| crystal | space group | method | result | experiment |
|---|---|---|---|---|
| Ba<sub>2</sub>HgS<sub>2</sub>Br<sub>2</sub> | C2/m | HSE06 | density 4.199 g/cm³; mean distance to the nearest neighbour 2.821 Å; lattice constant a 15.23 Å; lattice constant b 4.843 Å; lattice constant c 8.434 Å; β of the conventional cell 117.2 ° | - |
| RuNi | P3m1 | r2SCAN | density 10.85 g/cm³; mean distance to the nearest neighbour 2.538 Å; lattice constant a 2.612 Å; lattice constant c 12.41 Å; mean distance from the Ni site to its 12 nearest neighbours 2.575 Å | - |
| ordered Ta<sub>1.5</sub>Nb<sub>0.5</sub>Ru<sub>3</sub> | Amm2 | r2SCAN | density 13.21 g/cm³; mean distance to the nearest neighbour 2.620 Å; lattice constant a 4.479 Å; lattice constant b 4.480 Å; lattice constant c 15.57 Å; mean distance from Ta to its 8 nearest neighbours 2.683 Å | - |
| BaMoBiO<sub>6</sub> | P312 | r2SCAN | density 5.972 g/cm³; mean distance to the nearest neighbour 2.053 Å; lattice constant a 5.580 Å; lattice constant c 5.550 Å; mean distance from the Bi site to its 6 nearest neighbours 2.186 Å | - |
| VZrCN | R-3m | PBEsol | density 6.717 g/cm³; mean distance to the nearest neighbour 2.158 Å; lattice constant a 3.092 Å; lattice constant c 30.13 Å; mean distance from the Zr site to its 6 nearest neighbours 2.260 Å | - |
| Mg<sub>2</sub>BN<sub>2</sub>Cl | C2/c | HSE06 | density 2.274 g/cm³; mean distance to the nearest neighbour 1.763 Å; lattice constant a 9.025 Å; lattice constant b 6.478 Å; lattice constant c 6.535 Å; β of the conventional cell 110.1 ° | Mg2BN2Cl (orthorhombic): density 2.385 g/cm³ (powder, X-ray density) |
| ordered Zn<sub>0.5</sub>Cd<sub>0.5</sub>O | P-6m2 | r2SCAN | density 6.439 g/cm³; mean distance to the nearest neighbour 2.128 Å; mean distance from Cd to its 5 nearest neighbours 2.196 Å; mean distance from Zn to its 5 nearest neighbours 2.196 Å | - |
| BaCd<sub>3</sub>Sn<sub>2</sub>O<sub>8</sub> | Pm | r2SCAN | density 7.269 g/cm³; mean distance to the nearest neighbour 2.159 Å; lattice constant a 5.746 Å; lattice constant b 3.261 Å; lattice constant c 10.24 Å; β of the conventional cell 90.30 ° | - |
| Mg3CdO4 | P3m1 | r2SCAN | density 4.015 g/cm³; mean distance to the nearest neighbour 1.988 Å; lattice constant a 3.304 Å; lattice constant c 10.91 Å; mean distance from the Cd site to its 4 nearest neighbours 2.171 Å | - |
| Rb<sub>2</sub>NaZnF<sub>6</sub> | Fm-3m | PBEsol | density 4.134 g/cm³; mean distance to the nearest neighbour 2.189 Å; lattice constant a 8.433 Å; mean distance from the Rb site to its 12 nearest neighbours 2.986 Å | - |
| Au2Zn4GeSi | P-6m2 | r2SCAN | density 9.229 g/cm³; mean distance to the nearest neighbour 2.589 Å; lattice constant a 4.485 Å; lattice constant c 7.809 Å; mean distance from the Au site to its 11 nearest neighbours 2.761 Å | - |
| LiGaGe-type LiZnSb | - | r2SCAN | density 5.320 g/cm³; mean distance to the nearest neighbour 2.730 Å; lattice constant a 4.418 Å; lattice constant c 7.167 Å; mean distance from the Zn site to its 7 nearest neighbours 2.751 Å | density 5.222 g/cm³ (GaGeLi type), a = 4.431, c = 7.157 Å (GaGeLi type, diffractometer) |
| YCuTe<sub>2</sub> | P-3m1 | HSE06 | density 6.436 g/cm³; mean distance to the nearest neighbour 2.932 Å; lattice constant a 4.242 Å; lattice constant c 6.749 Å; mean distance from the Cu site to its 6 nearest neighbours 2.886 Å | - |
| Pb3Si5Ge8 | R3m | r2SCAN | density 5.599 g/cm³; mean distance to the nearest neighbour 2.456 Å; lattice constant a 4.108 Å; lattice constant c 81.78 Å; mean distance from the Pb site to its 4 nearest neighbours 2.657 Å | - |
| TiMnIr8 | P4/m | r2SCAN | density 19.19 g/cm³; mean distance to the nearest neighbour 2.691 Å; lattice constant a 6.062 Å; lattice constant c 3.864 Å; mean distance from Mn to its 12 nearest neighbours 2.731 Å; mean distance from Ti to its 12 nearest neighbours 2.711 Å | - |
| SrGe<sub>2</sub>Bi | P4/mmm | r2SCAN | density 7.136 g/cm³; mean distance to the nearest neighbour 3.280 Å; lattice constant a 4.791 Å; lattice constant c 4.481 Å; mean distance from the Ge site to its 12 nearest neighbours 3.316 Å | - |